Calculated properties

Compound	Symmetry	Method	Result
hexagonal technetium carbide Tc2C	P63/mmc	r2SCAN	mean Bader charge (Tc) 0.52 e; mean Bader charge (C) -1.04 e
monoclinic sodium lead plutonium sulfide Na2Pb3PuS6	C2/m	r2SCAN+rVV10	distance to the next valence band of its spin 0.17 eV
orthorhombic barium nickel silicide BaNi2Si	Pmmn	r2SCAN	states at the Fermi level per eV per atom of its element (Ba 5d) 0.39; states at the Fermi level per eV per atom of its element (Ni 3d) 0.36; states at the Fermi level per eV per atom of its element (Si 3p) 0.26
tetragonal intermetallic LaY2Pt2	P4/mbm	r2SCAN	unscreened plasma energy of free electrons 3.04 eV; lowest plasmon 11.55 eV; plasmonic quality −ε1/ε2 at 633 nm 0.33; sunlight absorbed by an opaque piece 40 %; daylight through a 10 nm film 31 %; width of hyperbolic range 0.00 eV
MgHf5Co6	Immm	r2SCAN	states at Fermi level with spin-orbit coupling 0.31 per eV per atom; cohesive energy with spin-orbit coupling 5.32 eV/atom
tetragonal intermetallic MgWRh2	P4/mmm	r2SCAN	states at Fermi level with spin-orbit coupling 0.55 per eV per atom; cohesive energy with spin-orbit coupling 5.28 eV/atom
Ca3Rh2Sb3	Cmcm	r2SCAN	plasma frequency 3.01 eV; rms Fermi velocity 4.27 ×10⁵ m/s; resistivity times mean free path 25.5 ×10⁻¹⁶ Ω m²; lowest plasma frequency 2.33 eV; highest plasma frequency 4.01 eV; resistivity times mean free path along best axis 16.3 ×10⁻¹⁶ Ω m²
monoclinic At2Ba4SeTe	P2/m	r2SCAN+rVV10	formation energy -1.8 eV per atom
Cs4KAu5	P4/mmm	r2SCAN	formation energy -0.3 eV per atom
Y4AgGa3	P4/mmm	r2SCAN	shear modulus 37.8 GPa; Young's modulus 96.3 GPa; Poisson ratio 0.28; density 6.05 g/cm³; hydrostatic bulk modulus 71.3 GPa; universal anisotropy index 0.67
TaCoRhGa	F-43m	r2SCAN	states at Fermi level with spin-orbit coupling 0.15 per eV per atom
monoclinic neodymium copper sulfide NdCuS2	P21/c	r2SCAN shifted to the HSE06 gap	refractive index at 589 nm (at 3° from a) 3.02; refractive index at 589 nm (nearly perpendicular to the ab plane) 3.24; refractive index at 589 nm (along b) 3.24
monoclinic C6H6Li2O6	C2/m	r2SCAN+rVV10	elastic constant (C44) 7.4 GPa; elastic constant (C55) 31.2 GPa; elastic constant (C66) 9.6 GPa; elastic constant (C15) 1.9 GPa; elastic constant (C25) -1.4 GPa; elastic constant (C35) -8.4 GPa
monoclinic intermetallic Y2ScGa2	C2/m	r2SCAN	elastic constant (C46) -4.3 GPa
Ba2SrNpO6	P21/c	r2SCAN	net magnetic moment 0.0 μB per atom
tetragonal europium iron arsenide EuFe2As2	I4/mmm	r2SCAN	absorption of a small sphere in water (400 to 700 nm) 16 μm²/μm³; absorption of a small sphere in water (700 to 1350 nm) 4.1 μm²/μm³
orthorhombic H4IMoNO6	Pna21	r2SCAN+U	mean Bader charge (N) -1.17 e; mean Bader charge (H) 0.51 e; mean Bader charge (Mo) 2.85 e; mean Bader charge (I) 2.72 e; mean Bader charge (O) -1.07 e
monoclinic CuLi5O8P2	Pm	r2SCAN	mean Bader charge (Li) 0.90 e; mean Bader charge (Cu) 0.70 e; mean Bader charge (P) 3.86 e; mean Bader charge (O) -1.62 e
HgV2O6	Pbca	r2SCAN shifted to the HSE06 gap	refractive index at long wavelengths 2.44; electronic permittivity 5.94; refractive index at 589 nm 2.57; birefringence at long wavelengths 0.256; birefringence at 589 nm 0.314; Abbe number 14
tetragonal intermetallic AuAlSn	P4/nmm	r2SCAN	states at Fermi level with spin-orbit coupling 0.30 per eV per atom
CsH2Br3	C2/c	r2SCAN+rVV10	electrons per atom (filled shells, Cs 5p) 6.0; band centre from the valence band top (filled shells, Cs 5p) -6.60 eV; electrons per atom (filled shells, H 1s) 0.6; band centre from the valence band top (filled shells, H 1s) -4.70 eV; electrons per atom (filled shells, Br 4p) 5.4; band centre from the valence band top (filled shells, Br 4p) -1.28 eV
C16H10BrNO3	P-1	r2SCAN+rVV10	volume 10 Å³ per atom
orthorhombic intermetallic Ti3Mn	Immm	r2SCAN	interband ε2 (3 eV) 23; interband ε2 (5 eV) 8.4
monoclinic rubidium yttrium copper bromide RbYCuBr5	C2/c	r2SCAN + SOC	valence spin splitting 0.00 meV; valence spin splitting coefficient α 0.00 eV Å; conduction spin splitting 0.00 meV; conduction spin splitting coefficient α 0.00 eV Å
tetragonal strontium niobium vanadium oxide Sr2NbVO6	I4/m	HSE06	calculated band gap 1.7 eV
orthorhombic intermetallic CaLaAu3	Cmcm	r2SCAN	unscreened plasma energy of free electrons 3.76 eV; least unscreened plasma energy over polarisations 3.59 eV; lowest plasmon 11.42 eV; plasmonic quality −ε1/ε2 at 633 nm 0.54; sunlight absorbed by an opaque piece 38 %; daylight through a 10 nm film 43 %
monoclinic intermetallic La2Co2Sn	C2/c	r2SCAN	resistivity times mean free path along worst axis 60.5 ×10⁻¹⁶ Ω m²
rhombohedral rubidium bismuth uranium telluride Rb3Bi3UTe8	R-3m	r2SCAN+rVV10	mean electron effective mass 4.80 electron masses
rhombohedral intermetallic Ti2V2Mo3	R-3m	r2SCAN	permittivity at 633 nm (ε1) 0.38; permittivity at 633 nm (ε2) 25
orthorhombic intermetallic La3Pt2Au3	Cmcm	r2SCAN	unscreened plasma energy of free electrons 2.87 eV; least unscreened plasma energy over polarisations 1.85 eV; lowest plasmon 11.70 eV; sunlight absorbed by an opaque piece 46 %; daylight through a 10 nm film 35 %; width of hyperbolic range 0.00 eV
Ag2HfF6	P-62m	r2SCAN	bulk over shear modulus 4.62; longitudinal sound speed 3.90 km/s; transverse sound speed 1.60 km/s; mean sound speed 1.81 km/s; Debye temperature 233 K; minimum lattice thermal conductivity 0.74 W/(m K)
monoclinic iron copper phosphide FeCuP6	C2/m	r2SCAN	permittivity at 633 nm (ε1) 12; permittivity at 633 nm (ε2) 17